DFT results

Within r²SCAN, the Ge_Al substitution at the CSL Σ5 (310)[001] symmetric tilt boundary in θ CuAl2 (solute at its minimum-energy site, area per solute 0.91 nm²) is found to have a solute-to-nearest-Cu distance for the Ge solute of 2.55 Å, a solute-to-nearest-Al distance for the Ge solute of 2.58 Å, an atoms-in-molecules (AIM) charge of the Ge solute atom of -1.23 e and an atomic volume of the Ge solute (Voronoi) of 15.6 Å3.